DFT results

- SrAgCuGe2 (I-4m2, No. 119): PET-OMAD-S (machine-learned potential) Voigt–Reuss–Hill shear modulus 38.09 GPa, Young's modulus (Voigt–Reuss–Hill average) 96.99 GPa, stiffness matrix element C11 127.4 GPa, stiffness matrix element C12 27.55 GPa, stiffness matrix element C13 51.54 GPa, stiffness matrix element C33 128.1 GPa
- CaSnSb2O8 (Cmmm): MACE-MPA-0 (machine-learned potential) Voigt–Reuss–Hill shear modulus 74.42 GPa, Young's modulus (Voigt–Reuss–Hill average) 190.5 GPa, Poisson's ratio (Hill) 0.280, longitudinal wave velocity of the polycrystalline aggregate 6.540 km s⁻¹, transverse elastic wave velocity in the polycrystal 3.616 km s⁻¹, Debye temperature Θ_D from the average sound velocity 511.5 K
- BaSr2La (P4/mmm, No. 123): PET-OMAD-S (machine-learned potential) (remark: doubtful: it relaxed to a cell whose proportions differ from the given one's by over 8%) Voigt–Reuss–Hill shear modulus 11.37 GPa, Young's modulus (Voigt–Reuss–Hill average) 26.32 GPa, stiffness matrix element C11 27.43 GPa, stiffness matrix element C12 1.86 GPa, stiffness matrix element C13 9.39 GPa, stiffness matrix element C33 19.09 GPa
- TaNi3 (Fmmm, No. 69): PET-OMAD-S (machine-learned potential) Voigt–Reuss–Hill shear modulus 106.9 GPa, Young's modulus (Voigt–Reuss–Hill average) 276.8 GPa, stiffness matrix element C11 325.9 GPa, stiffness matrix element C12 191.4 GPa, stiffness matrix element C13 162.8 GPa, stiffness matrix element C33 335.6 GPa